r2SCAN on r2SCAN+rVV10 geometries gives an O atom (in CO; bonded to C) of reacted Mo(CO)6 (split into C5MoO5 (on Pd) and CO (on Pd)) on uncovered (111) face of palladium (coverage 0.95 × 10¹⁴ cm⁻²) (remark: other products may be lower) a Bader effective charge of oxygen in the ground state of -1.10 e, a q_Bader(O) with the core hole (hole charge included) of -0.71 e and an increase in the adsorbate's Bader electron population with the core hole (an overestimate of the charge transfer) of 0.91.
HSE06 gives the Mo_Al defect in rhombohedral lanthanum aluminium oxide (space group #167) a closest molybdenum–oxygen distance, charge state 0 of 2.03 Å, a displacement of Mo from the lattice site in charge state 0 of 0.00 Å, a closest molybdenum–oxygen distance, charge state -1 of 2.07 Å and a displacement of Mo from the lattice site in charge state -1 of 0.00 Å.
ωB97M-V//r2SCAN+rVV10 predicts that the ligand transfer O* + TaF5 → O-TaF4* + F*, which hands F to a top Hf atom (originally bonded to 6 O) on pristine monoclinic HfO₂(1̄11) (surface unit cell of 1.31 nm²) (remark: not checked against measurements) has an initial-state adsorption energy E_ads (negative values indicate binding) of -3.67 eV and a ΔE from the separated reactants to the product of -3.43 eV.
HSE06 predicts that interstitial H in amorphous In-Hf-O with an In/Hf atomic ratio of 5/1 (number of atoms: 155, sample index: 6) (remark: a learned potential made the glass; not checked against measurements; the RPA puts such levels lower in energy) has a (+1/-1) CTL below the CBM (minimum-energy site for each charge, hydridic H only at -1) of -1.14 eV and an E_CBM − ε(+1/-1), each charge state in its own ground-state site of -0.77 eV.
HSE06 gives Sn_Si-Cuᵢ in α-quartz silicon(IV) oxide (charge +2, spin 1/2, about C1 symmetry, nucleus: Cu with 4 O at 1.87 to 2.22 Å, part of the defect and with the most spin) (remark: transition-metal guests' couplings missed their lab check; much of the isotropic part may be the PAW potential's error; the orbital term is left out, and may be large) a ⁶³Cu HFC principal component of least magnitude of -40.3 MHz, a principal value of A(⁶³Cu) with the second-largest magnitude of -447 MHz, a ⁶³Cu principal hyperfine coupling constant (largest in magnitude) of 597 MHz and a ⁶³Cu Fermi contact term due to core polarisation of -236 MHz.
RPBE on r2SCAN geometries gives the aluminum recoil atom in aluminium antimonide (space group #216) (PKA bonded to 4 Sb, 144-atom supercell, T = 0 K, recoil about 3° off [1̄1̄1̄] and 68° from the direction to a bonded neighbor, impact parameter 2.3 Å with the Sb atom 4.6 Å ahead, single trajectory at a PKA energy of 24.8 eV) (remark: not checked against measurements) a max. PE over trajectory frames (perfect lattice taken as zero) of 20.45 eV.
ωB97M-V/SMD//B3LYP-D4 predicts that the second transition state in the aqueous cleavage of the Ge-Ge bond of GeH2(OH)-GeH3 (a cluster model of germanium) by water (helped by H3PO4) (3 further explicit waters, etchant at 1 mol/L, direct path with no adduct; at this point: H transfer) has an IAO partial charge of the central Ge of 1.18 e and a partial charge on the leaving germanium from intrinsic atomic orbital analysis of -0.26 e.
r2SCAN predicts that an O atom (bonded to 3 Ga; 3.37 Å from the defect) at interstitial H (charge +1; as a hydroxyl; nearest metals Ga at 2.4 Å, Ga at 2.5 Å, Ga at 2.6 Å, Ga at 3.0 Å and Ga at 3.4 Å) in amorphous indium gallium oxide with an atomic In:Ga ratio of 1:5 (remark: such values missed their lab check; a learned potential made the glass) has a ¹⁷O C_Q of 4.63 MHz and an electric-field-gradient (EFG) asymmetry η of 0.39.
r2SCAN predicts that a Ga atom (bonded to 4 O; 1.78 Å from the defect) at an O vacancy (charge +2; the missing O was bonded to 3 Ga; nearest metals Ga at 1.8 Å, Ga at 1.8 Å, Ga at 2.3 Å, Zn at 3.3 Å and Zn at 3.4 Å) in amorphous Ga-Zn oxide (Ga:Zn = 1:1) (remark: not checked against measurements; a learned potential made the glass; includes a lasting rearrangement of the glass; without the cell's charged background, about 0.2 eV higher per unit of positive charge; with the core hole its sign may differ) has an initial-state Ga 1s core-level binding energy shift relative to the Ga average in the defect-free film of 0.75 eV and a Ga 1s binding energy shift in the initial-state approximation, relative to the same atom without the defect of 0.41 eV.
r2SCAN+rVV10 predicts that one He atom in amorphous phase of TiSi₂O₆ (remark: not checked against measurements; a learned potential made the glass; in some cells counted from a lower form of the glass) has a median E_a for diffusion (highest transition state on the easiest route through the glass vs. the most stable site, n = 5 cells) of 0.30 eV and a diffusion barrier including zero-point energy, from the lowest-energy site to the top of the easiest path through the glass (median over 5 cells) of 0.32 eV.
HSE06 on r2SCAN+rVV10 geometries gives Zn/Zr co-substituted wurtzite Al₀.₇₅Sc₀.₂₅N with cation-site fractions of 2.08% Zn and 2.08% Zr (0 GPa, one Al₃₄Sc₁₂ZrZnN₄₈ quasirandom supercell, spatially uniform +P to −P switching through P6_3/mmc) a calculated energy gap (at the transition state) of 3.12 eV.
PBE0-D3(BJ)//ωB97X-D3(BJ) gives the gas-phase oxidative-addition pathway from Ir(CH₂CHCH₂)(CO)₂ + CH₃CH₂I to Ir(CH₂CHCH₂)(C₂H₅)I(CO)₂ (remark: the same calculation in ωB97M-V missed its lab check on activation energies; backside and radical paths weren't searched) an activation enthalpy at 298 K relative to the separated reactants on the singlet surface of 129.3 kJ mol⁻¹.
r2SCAN+rVV10 predicts that S/Au(100) with 8.9 S atoms nm⁻² adsorbed on the originally clean surface (surface unit cell of 1.34 nm²) (remark: a rebuilt layer, which a real surface needn't reach; from a provisional projection) has an average S–Au ICOHP of added S bonded to 3 Au of -2.72 eV and an ICOBI_avg (S–Au) for added S with 3 S–Au bonds of 0.44.
r2SCAN+rVV10//rev-vdW-DF2 gives the dissociation of adsorbed Al(C₂H₅)Cl₂ into adsorbed Al(C₂H₅)Cl and Cl on the Al/Ru-terminated RuAl(110) surface (remark: the same calculation in rev-vdW-DF2 missed its lab check; the saddle is mainly another motion than the bond's breaking; the slab's lower magnetic state isn't used) an E_a from the adsorbed reactant of 0.26 eV and a transition-state energy referenced to the vapour-phase reactant of -2.43 eV.
r2SCAN+rVV10 gives SiH₂Cl₂ on Cl- and NH-terminated β-Si₃N₄(0001) (6.0 and 6.0 per nm², respectively) (0.67 intact molecules per nm²) a nearest nonbonded approach of adsorbate Cl to surface Cl of 3.60 Å, a largest-magnitude change in Si-Cl bond length on adsorption (signed) of 0.003 Å and a largest-magnitude change in Si-H bond length on adsorption (signed) of -0.001 Å.
ωB97M-V/SMD//B3LYP-D4 predicts that the conversion of HCl and Sn(OH)₃(OSnF₃) to SnF₃Cl and Sn(OH)₄ in an aqueous medium (1 M undissociated species in pure water, implicit solvent only) (remark: checked against only a few measurements) has a change in Gibbs energy on reaction at 25 °C of -48.9 kJ mol⁻¹ and an electronic energy of reaction of -42.2 kJ mol⁻¹.
r2SCAN+rVV10 predicts that the etch reaction CuCl(s) + SMe2(g) → CuCl(SMe2)(g) of bulk CuCl (space group F-43m) has an overall energy of reaction per atom etched of 0.53 eV.
optB86b-vdW on r2SCAN geometries gives K diffusing by the vacancy mechanism in zirconium boride (space group #191) (replacing zirconium, with a zirconium-site vacancy as its partner) (remark: not checked against measurements; activation energies built on it missed their lab check) an in-plane migration barrier, (001) plane of 4.94 eV, an E_m (3D), upper bound of 8.15 eV and a highest saddle-point energy for solute jumps, relative to the most stable solute–vacancy pair of 1.73 eV.
r2SCAN on HSE06 geometries gives Y on Al's site next to Y on Al's site in α-Al2O3 (space group R-3c) (charge +2, spin 1, about C1 symmetry, nucleus: O with 3 Al at 1.87 to 2.02 Å, with the most spin) a ¹⁷O quadrupolar coupling constant C_Q of -9.59 MHz and a Voronoi atomic spin population ρ of 0.584 electrons.
TASK predicts that C on Ga's site with added H near the interface of Al2O3 on GaN(0001) (interface 1 (Al₂O₃ on Ga-polar GaN(0001)), 1.3 Å into the GaN) (remark: one site in one model; a metastable level in HSE06; the passivant doesn't stay bonded at the defect; the same calculation in HSE06 missed its lab check) has an E(+1/0) − E_V, with E_V of GaN of 0.66 eV.
r2SCAN+rVV10 predicts that a free-standing (101) film of 8 cation layers cut from polar orthorhombic (Pca21) Hf0.5Zr0.5O2 (polar axis c, Hf and Zr in alternate planes, with 3 HF taken up on each face per 37 Å² cell) (remark: not checked against measurements; it may have no barrier to the lower form; only metastable) has an avg. OH–cation bond length (CN 3, positive polar face) of 2.28 Å, an average Bader charge of OH coordinated to 3 cations on the positively polarized surface of -0.68 e, an average M–H₂O bond length for H₂O attached to 1 metal center at the P+ surface of 2.29 Å and a mean q_Bader of H₂O bound to 1 cation (P+ surface) of 0.05 e.
a mean-field microkinetic model on r2SCAN+rVV10//rev-vdW-DF2 (worse than guessing on published processes) predicts that thermal atomic layer deposition of NiAl on Al-terminated NiAl(100) using Ni(CH₂CHCH₂)₂ followed by Al(CH₃CH(CH₂)CH₃)3 (doses: 10 Pa for 2 s then 100 Pa for 10 s, with 5 s purges) (remark: this model missed its lab check; growth from the precursor alone may be false; the model has no sink for the precursor's carbon, so any that stays limits growth; no growth of NiAl, with solid C favoured; that may be false, as this functional puts deposition too far uphill; the co-reactant alone keeps depositing its own metal; a gap in growth may be false, as a full layer can jam in the model) has a net number of Al atoms deposited per unit area per cycle at 400 °C of 0.00 atoms/nm² and a net number of Ni atoms deposited per unit area per cycle at 400 °C of 0.00 atoms/nm².
PBEsol ΔSCF on r2SCAN+rVV10 geometries gives an N atom (in H3N2; bonded to 2 H and N, and to Al of the surface; donating an H bond to N) of the adsorbed product of the step N2H4 → NHNH2* + H* (N2H4 dissociates at a bond to H) on AlN(101̄0) (clean surface) (coverage 1.08 × 10¹⁴ cm⁻²) (remark: its lab check passed, but had no case like this; the product may have lower forms) a N 1s binding energy (referenced to the vacuum level of the adsorbate-free surface, calibrated to one measured line) of 405.78 eV and a N 1s binding energy shift relative to the substrate peak of 4.43 eV.
LAK on r2SCAN geometries predicts that InP (F-43m) with a substitutional aluminum concentration of 1.2×10²¹ cm⁻³ (6.25% of the indium sublattice) (ordered doping with neutral centers, lattice parameters constrained to undoped r2SCAN+rVV10 values, excluding spin-orbit coupling) (remark: not checked against measurements) has a shift of the valence band maximum on doping, referenced to the host atomic cores of -0.041 eV, a VBM spectral weight of 97 %, a projection of the VBM state onto Al of 0.6 %, a host-core-aligned shift of the conduction band minimum (CBM) with doping of 0.010 eV, a Bloch character retained by the conduction band edge of 100 % and an aluminum character of the conduction band edge of 1.7 %.
PBEsol on r2SCAN geometries predicts that vanadium on the Ti site in titanium trialuminide (space group #139) (remark: not checked against measurements) has a V impurity formation energy, referenced to bulk V and bulk Ti of 0.54 eV.
LC-ωPBE-D3(BJ)/SMD//B3LYP-D4 with no outer waters gives the aqueous conversion of [Y(C6H4O2)2(H2O)4]⁻ (square antiprismatic, singlet, ligand bound by 4 phenolic O) to [Y(C6H4O2)2(H2O)5]⁻ (dodecahedral, singlet, ligand bound by 3 phenolic O) (balanced by liquid water; ligand, in any protonation state: catecholate) (remark: not checked against measurements) a change in standard Gibbs free energy at 25 °C of 17.7 kJ mol⁻¹.
r2SCAN-D4/SMD//B3LYP-D4 predicts that aqueous oxidation of a corner SiF-Si linkage in an H-terminated 10-atom Si cluster that represents the (111) surface, by H₂O₂ in the presence of HF (nonconcerted oxidation, 3 additional explicit H₂O, 1 M preformed etchant complex) (remark: this method missed its lab check) has a complexation free energy at 25 °C (reactant complex minus separated reactants) of 23.6 kJ mol⁻¹, a G(TS1) − G(separated reactants) for Si–O bond formation with H transfer at 25 °C of 63.6 kJ mol⁻¹, a ΔG‡ of TS2 for Si–O formation with Si–Si cleavage, O–O cleavage and H transfer at 25 °C, measured from the separated reactants of 46.4 kJ mol⁻¹ and a G(product complex) − G(separated reactants) at 25 °C of -469.3 kJ mol⁻¹.
r2SCAN predicts that the Ir_Zn defect in zinc monoxide (spin magnetic moments of 2 and 3 μB in charge states +1 and 0, respectively) (remark: one charge would lose its carrier to a band; this method missed its lab check) has a (0/+) donor level above the valence band of 1.32 eV and a (0/+) donor level below the conduction band of -0.06 eV.
r2SCAN predicts that an O atom (bonded to 2 In and 2 Zn; 3.45 Å from the defect) at interstitial H (charge -1; as H on metal; nearest metals In at 1.7 Å, Ga at 2.5 Å, Ga at 3.1 Å, Ga at 3.1 Å and In at 3.2 Å) in a-InGaZnO (In:Ga:Zn = 1:2:1) (remark: such values missed their lab check; a learned potential made the glass; usually not the lowest form at this charge; the sign means little, as η is near 1) has a ¹⁷O C_Q of 1.97 MHz and an electric-field-gradient (EFG) asymmetry η of 0.96.
ωB97M-V//ωB97X-D3(BJ) predicts that the reactant complex of the gas-phase reaction HfCp2Cl2 + SiH(OSiH3)3 → HfHCpCl2 + Si(OSiH3)3(cyclo[CHCHCHCHCH]) (singlet; second reactant: a molecular model of a hydride; surface modeled: silica) (remark: not checked against measurements) has a ΔH(298 K) relative to separated reactants of -29.9 kJ mol⁻¹.
r2SCAN predicts that Cl trapped at a vacancy of N in WN (space group Pm-3m) (remark: not checked against measurements; the lowest interstitial has a host atom off its site, which may take a high barrier to reach; in the undisturbed crystal it would dissolve less, bind to vacancies much more strongly and perhaps move faster) has a common logarithm of the vacancy content per matrix atom that puts half of the Cl in Cl–vacancy complexes at 100 °C of -41.3, a common logarithm of the vacancy content per matrix atom that puts half of the Cl in Cl–vacancy complexes at 400 °C of -22.6 and a common logarithm of the vacancy content per matrix atom that puts half of the Cl in Cl–vacancy complexes at 800 °C of -14.0.
r2SCAN gives an O atom (bonded to 3 In and 1 Zn at 2.05 to 2.22 Å) in amorphous In-Zn oxide (In:Zn = 1:1) (defect-free, quenched sample 6) (remark: such values missed their lab check; a learned potential made the glass; the sign means little, as η is near 1) a ¹⁷O C_Q of -3.05 MHz and an electric-field-gradient (EFG) asymmetry η of 0.91.